{"formula": "hexagonal Al2Bi2Cl8Cu2S3", "sg": "P63/m", "case": "2D sheet, 1-layer slab", "xc": "vdW-DF-C09", "average electron effective mass [m_e]": 0.60}
{"formula": "3R-MoS2", "sg": "R3m", "case": "2D sheet, 1-layer slab", "xc": "rVV10", "CBM depth below vacuum [eV]": 4.48, "measured": "MoS2 (P63/mmc): electron affinity = 4 eV"}
{"formula": "tetragonal CdCu2S4Ti", "sg": "I-42m", "case": "(100) facet, 8.2 Å thick film", "xc": "r²SCAN", "CBM depth below vacuum [eV]": 5.57}
{"formula": "tetragonal BrClH2Sr2", "sg": "P4mm", "case": "S substitutional on Cl (SCl), 1/4 substitution", "xc": "GGA-PBEsol", "total spin moment ms of the cell [μB]": 0.926, "largest local spin magnetic moment μ_spin [μB]": 0.280}
{"formula": "orthorhombic NiSi", "sg": "Pnma", "case": "As substitutional on Si (AsSi), 1/16 substitution", "xc": "GGA-PBE", "a-axis length [Å]": 5.174, "unit cell dimension b [Å]": 3.394, "c [Å]": 5.624, "mean dopant–neighbour distance over the 8 closest atoms [Å]": 2.486, "relative change in volume per atom [%]": 1.065}
{"formula": "ZrGa2-type Al2Ti", "xc": "PET-MAD-S 1.6 (machine-learned potential)", "heat of formation [eV/atom]": -0.47}
{"formula": "monoclinic ordered Ga0.6Al0.4Sb", "sg": "Cm", "case": "Zn substitutional on Ga (ZnGa) (site 2 of 3), 1/9 substitution", "xc": "GGA-PBEsol", "a-axis length [Å]": 7.510, "unit cell dimension b [Å]": 4.339, "c [Å]": 17.83, "mean dopant–neighbour distance over the 4 closest atoms [Å]": 2.609, "relative change in volume per atom [%]": -0.457}
{"formula": "trigonal Cu2GaO4Sc", "sg": "P-3m1", "case": "neutral Sc monovacancy (VSc), supercell of 32 atoms", "xc": "GGA-PBEsol", "average displacement of first-nearest-neighbor atoms away from the defect site [Å]": 0.151, "maximum atomic displacement in the host lattice [Å]": 0.173}
{"formula": "monoclinic TiW3", "sg": "C2/m", "case": "(100) facet, 13.4 Å thick film", "xc": "r²SCAN", "electronic DOS in a window of about ±0.2 eV centered on the Fermi energy [states/eV per atom]": 0.849}
{"formula": "orthorhombic CN2Nb2Zr", "sg": "Immm", "case": "(010) facet, 6.7 Å thick film", "xc": "r²SCAN", "remark": "doubtful: the k-mesh, or the interpolation on it, may be too coarse", "electronic DOS in a window of about ±0.2 eV centered on the Fermi energy [states/eV per atom]": 0.330}
{"formula": "VFe", "sg": "Pm-3m", "case": "(110) surface, 6.0 Å film", "xc": "GGA-PBEsol", "remark": "doubtful", "largest local spin magnetic moment μ_spin [μB]": 0.670}
{"formula": "tetragonal C2Hf2OTi", "sg": "I4/mmm", "case": "(110) facet, 9.1 Å thick film", "xc": "GGA-PBEsol", "surface energy [J/m²]": 1.55}
{"formula": "orthorhombic Hf2IrPtSi2", "sg": "Pmc21", "case": "neutral Si antisite on the Ir site (SiIr), supercell of 24 atoms", "xc": "r²SCAN", "remark": "doubtful: the result may have an error that comes from the set-up or the analysis", "average displacement of first-nearest-neighbor atoms away from the defect site [Å]": 0.030}
{"formula": "monoclinic Li3Mg2", "sg": "C2/m", "case": "(100) facet, 7.2 Å thick film", "xc": "GGA-PBE", "mean distance to the closest neighbouring atom [Å]": 2.865, "z_max − z_min of the slab's atomic positions [Å]": 5.337, "separation of the closest pair of atoms [Å]": 2.850}
{"formula": "rhombohedral ordered CdSe0.25Te0.75", "sg": "R3m", "case": "(11-20) facet, 6.9 Å thick film", "xc": "GGA-PBE", "valence band maximum below the vacuum level [eV]": 5.37}
{"formula": "rhombohedral ordered Si0.5Ge0.5", "sg": "R3m", "case": "neutral Ge antisite on the Si site (GeSi) (next to 1 Ge and 3 Si), +0.5% biaxial strain in the (0001) plane (cubic {111}), 32-atom supercell, Si-rich conditions", "xc": "MACE-MPA-0 (machine-learned potential)", "defect formation enthalpy ΔHf [eV]": 0.00}
{"formula": "GaAl4P5", "sg": "I-4", "xc": "SevenNet-l3i5+D3(BJ) (machine-learned potential)", "volume per atom [Å3/atom]": 20.2}
{"formula": "tetragonal FKNb4O5", "sg": "P4/mmm", "case": "B substitutional on O (BO) (4-fold site), doped with 10% boron", "xc": "vdW-DF", "electronic DOS in a window of about ±0.4 eV centered on the Fermi energy [states/eV per atom]": 0.380}
{"formula": "trigonal Bi2CaMg2", "sg": "P-3m1", "xc": "PBE0@PBE", "calculated direct gap Eg,dir [eV]": 1.710}
{"formula": "trigonal As2CoNi", "sg": "P-3m1", "xc": "GGA-PBEsol", "electronic DOS in a window of about ±0.2 eV centered on the Fermi energy [states/eV per atom]": 0.685, "average electron speed at the Fermi level [10⁵ m/s]": 4.442}
{"formula": "monoclinic CoFe5Mn2", "sg": "C2/m", "xc": "GGA-PBEsol", "magnetization M [μB/atom]": 1.84}
{"formula": "rhombohedral BiSbTe3", "sg": "R3m", "case": "2D sheet, 3-layer-thick film", "xc": "PBE+D3(BJ)", "remark": "doubtful", "valence band maximum below the vacuum level [eV]": 4.77}
{"formula": "In2Ga2PAs3", "sg": "R3m", "xc": "GGA-PBE", "a-axis length [Å]": 4.179, "c [Å]": 41.14}
{"formula": "monoclinic Ge2IrNi", "sg": "P21/m", "case": "(010) facet, 3.6 Å thick film", "xc": "GGA-PBEsol", "surface energy [J/m²]": 1.38}
{"formula": "IrO2", "sg": "P42/mnm", "case": "(001) surface, 9.5 Å film", "xc": "GGA-PBE", "WF [eV]": 4.95}
{"formula": "Zr4TiC5", "sg": "C2/m", "xc": "PET-MAD-S 1.6 (machine-learned potential)", "heat of formation [eV/atom]": -1.01}
{"formula": "Ga2Al2BP5", "sg": "Cm", "case": "neutral Ga vacancy (site 1 of 2), 30-atom cell", "xc": "PBE+D3(BJ)", "remark": "doubtful", "total spin moment ms of the cell [μB]": 0.082, "largest local spin magnetic moment μ_spin [μB]": 0.015}
{"formula": "rhombohedral BiSbSeTe2", "sg": "R3m", "case": "2D sheet, 3-layer-thick film", "xc": "HSE06@PBE", "calculated band gap Eg [eV]": 0.50}
{"formula": "InGa5As6", "sg": "Cm", "case": "(010) surface, 12.2 Å film", "xc": "PET-MAD-S 1.6 (machine-learned potential)", "surface energy [J/m²]": 0.64}
{"formula": "monoclinic NiPtRu2", "sg": "Cm", "case": "(010) facet, 8.0 Å thick film", "xc": "r²SCAN", "WF [eV]": 4.68}
{"formula": "trigonal Hf2P2S", "sg": "P-3m1", "case": "(11-20) facet, 3.8 Å thick film", "xc": "revPBE", "remark": "doubtful: it includes the strain energy of another functional's geometry", "surface energy [J/m²]": 0.34}
{"formula": "monoclinic Ni3Pt", "sg": "C2/m", "xc": "EAM (force field)", "volume per atom [Å3/atom]": 11.5}